When cubic Be₄S₃Te (P4̄3m, no. 215) is calculated with PET-OMAD-S (machine-learned potential), the enthalpy of mixing ΔH_mix from the F4̄3m end members BeTe and BeS is 85.15 meV atom⁻¹.